1. Zn2BeCaO4 in I-42m, tetragonal: r²SCAN (remark: doubtful: it relaxed to a cell whose proportions differ from the given one's by over 8%) electron band mass 0.32 m_e